Sc2CoSi2 [C2/m], (010) surface, 5.9 Å film; HSE (remark: doubtful: it includes the strain energy of another functional's geometry); γ_surf: 2.16 J/m^2
Ti₄WGe₃ [I4/mcm], (1 0 1) face, 6.8 Å film; optB88-vdW (remark: doubtful: it includes the strain energy of another functional's geometry); γ_surf: 1.97 J/m^2
MnPd₄Al₅ [P4/mmm], (1 0 1) face, 11.8 Å film; GGA-PBEsol; γ_surf: 2.04 J/m^2
Y₂IrNi [P2₁/m], (1 0 0) face, 5.2 Å film; HSE (remark: doubtful: it includes the strain energy of another functional's geometry); γ_surf: 0.94 J/m^2
WCo [R3̄m], (112̄0) face, 8.0 Å film; HSE (remark: doubtful: it includes the strain energy of another functional's geometry); γ_surf: 2.92 J/m^2
Rb₂TcBr₂I₄ [C2/m], (0 0 1) face, 18.9 Å film; r²SCAN (remark: doubtful: a label or description may not fit the structure that was computed); γ_surf: 0.08 J/m^2
TaCu₂ [P6/mmm], (112̄0) face, 10.5 Å film; HSE (remark: doubtful: it includes the strain energy of another functional's geometry); γ_surf: 2.40 J/m^2
HfTiN [P3m1], (112̄0) face, 6.2 Å film; PET-OMat-S (machine-learned potential); γ_surf: 2.11 J/m^2
YZnRhGe₂ [I4̄m2], (1 0 0) face, 4.0 Å film; r2SCAN+rVV10; γ_surf: 1.52 J/m^2
SrCa₅O₆ [C2/m], (0 1 0) face, 15.4 Å film; BLYP+D3(BJ) (remark: doubtful: it includes the strain energy of another functional's geometry); γ_surf: 2.41 J/m^2
CuCN₂ [Cmcm], (1 0 0) face, 4.5 Å film; SevenNet-l3i5 (machine-learned potential); γ_surf: 0.47 J/m^2
SrCaAg [C2/m], (1 1 0) face, 8.1 Å film; r²SCAN; γ_surf: 0.62 J/m^2
CsAlCl4 [Pnma], (100) surface, 17.5 Å film; HSE; γ_surf: 0.08 J/m^2
V₃Cu [Cmmm], (0 1 0) face, 7.8 Å film; PET-MAD-S 1.6 (machine-learned potential); γ_surf: 2.46 J/m^2
La₂Ir₂Cu [Immm], (1 0 0) face, 8.6 Å film; BEEF-vdW (remark: doubtful: it includes the strain energy of another functional's geometry); γ_surf: 1.09 J/m^2
Ca₂RhN₂ [I4/mmm], (0 0 1) face, 6.1 Å film; HSE (remark: doubtful: it includes the strain energy of another functional's geometry); γ_surf: 0.83 J/m^2
Co₃AgCu₂ [P3m1], (112̄0) face, 7.7 Å film; HSE (remark: doubtful: it includes the strain energy of another functional's geometry); γ_surf: 1.10 J/m^2
BaAg2Sb2 [P4/nmm], (110) surface, 7.2 Å film; SevenNet-0 (machine-learned potential); γ_surf: 0.36 J/m^2
NaAgC₂ [P4/mmm], (1 1 0) face, 15.8 Å film; HSE; γ_surf: 0.15 J/m^2
SrRhGa [P4/nmm], (1 0 1) face, 3.7 Å film; r2SCAN+SOC (remark: doubtful: it includes the strain energy of another functional's geometry); γ_surf: 0.96 J/m^2
Mg3Au2Ag2 [R-3m], (0001) surface, 20.1 Å film; PET-MAD-S 1.6 (machine-learned potential); γ_surf: 1.03 J/m^2
Ti2MoGe6 [C222], (001) surface, 20.1 Å film; GGA-PBEsol; γ_surf: 1.71 J/m^2
MoCo₃Al₂ [P4/mmm], (1 1 0) face, 3.9 Å film; MACE-MPA-0 (machine-learned potential); γ_surf: 2.28 J/m^2
Sc₂ZnAl₂ [P4/mbm], (1 0 0) face, 13.1 Å film; r²SCAN; γ_surf: 1.56 J/m^2
BaSr₃Sb₂O [I4mm], (1 0 0) face, 12.4 Å film; BLYP+D3 (remark: doubtful: it includes the strain energy of another functional's geometry); γ_surf: 0.97 J/m^2
ZrPtGe [Pnma], (0 0 1) face, 15.3 Å film; r²SCAN; γ_surf: 2.20 J/m^2
LiInSi₂O₆ pyroxene, (0 0 1) face, 10.1 Å film; r²SCAN; γ_surf: 1.44 J/m^2
zircon-type LuVO₄ [I4₁/amd], (1 0 0) face, 7.0 Å film; HSE; γ_surf: 0.55 J/m^2
MnFe2PtNi2 [P4mm], (110) surface, 7.4 Å film; r²SCAN (remark: not the ground state; doubtful: it includes the strain energy of another functional's geometry); γ_surf: 2.07 J/m^2
Mg₃HfNi₄ [P4/mmm], (1 1 0) face, 6.5 Å film; r²SCAN; γ_surf: 1.48 J/m^2
VPd7 [I4/mmm], (100) surface, 9.7 Å film; GGA-PBEsol; γ_surf: 2.04 J/m^2
K₂PtSb₂ [Cmcm], (1 0 0) face, 13.8 Å film; r²SCAN; γ_surf: 0.19 J/m^2